Within r2SCAN+rVV10, stannite-type Cu$_{2}$CdSnTe$_{4}$(101)/orthorhombic CsPbBr$_{3}$(010) is found to have a work of separation (WoS) of 0.37 J/m^2, a shortest nearest-neighbour distance across the interface of 2.43 Å and an interface dipole (ID) of 0.28 eV.
tetragonal Tb$_{2}$O$_{2}$Te(103)/cubic SiGe(110) was studied in r2SCAN+rVV10, where its work of separation (WoS) equals 1.17 J/m^2, its shortest nearest-neighbour distance across the interface equals 1.77 Å and its interface dipole (ID) equals -1.61 eV.
Within r2SCAN+rVV10, hexagonal InGaO$_{3}$(0001)/rhombohedral InSe(0001) is found to have a work of separation (WoS) of 0.29 J/m^2, a shortest nearest-neighbour distance across the interface of 3.04 Å and an interface dipole (ID) of 0.60 eV.
Within r2SCAN+rVV10, cubic CoSi$_{2}$(110)/monoclinic Zn$_{2}$V$_{2}$O$_{7}$(021) (remark: this method failed a lab check: work of separation) is found to have a work of separation (WoS) of 1.71 J/m^2.
hexagonal LaGa$_{2}$(10-11)/Chevrel-phase Mo$_{3}$Te$_{4}$(01-12) was studied in r2SCAN+rVV10, where its work of separation (WoS) equals 0.93 J/m^2, its shortest nearest-neighbour distance across the interface equals 2.76 Å and its Φ(LaGa$_{2}$) − Φ(Mo$_{3}$Te$_{4}$) equals -1.55 eV.
cubic TmMg(110)/tetragonal FeGa$_{3}$(101) was studied in r2SCAN+rVV10 (remark: this method failed a lab check: work of separation), where its work of separation (WoS) equals 2.90 J/m^2.
Within r2SCAN+rVV10, cubic ZrRh$_{3}$(111)/hexagonal ScB$_{2}$(0001) is found to have a work of separation (WoS) of 5.70 J/m^2, a shortest nearest-neighbour distance across the interface of 2.21 Å and a Φ(ZrRh$_{3}$) − Φ(ScB$_{2}$) of -1.13 eV.
Within r2SCAN+rVV10, orthorhombic Sr$_{2}$Ta$_{2}$O$_{7}$(010)/monoclinic Sb$_{2}$AsS$_{2}$(20-1) is found to have a work of separation (WoS) of 0.51 J/m^2, a shortest nearest-neighbour distance across the interface of 2.99 Å and an interface dipole (ID) of 0.49 eV.
Within r2SCAN+rVV10, hexagonal TaSi$_{2}$(0001)/α-Co$_{2}$Si(101) is found to have a work of separation (WoS) of 4.88 J/m^2, a shortest nearest-neighbour distance across the interface of 2.18 Å and a Φ(TaSi$_{2}$) − Φ(Co$_{2}$Si) of -0.55 eV.
Ti(0001) on LiYF4(101) (scheelite structure) was studied in r2SCAN+rVV10 (remark: this method failed a lab check: a work of adhesion's change between two substrates), where its interfacial cleavage energy equals 1.09 J/m^2, its effective work of adhesion min(W$_{sep}$, 2γ_metal) equals 1.09 J/m^2 and its contact angle (CA) equals 123 degrees.
cubic CdS(110)/monoclinic La$_{2}$SiO$_{5}$(10-1) was studied in r2SCAN+rVV10, where its work of separation (WoS) equals 0.83 J/m^2, its shortest nearest-neighbour distance across the interface equals 2.28 Å and its interface dipole (ID) equals 1.21 eV.
Within r2SCAN+rVV10, P21/m ZrSe3(001) on P63/mmc BN(0001) is found to have a work of separation (WoS) of 0.31 J/m^2, a shortest nearest-neighbour distance across the interface of 3.50 Å and an interface dipole (ID) of 0.18 eV.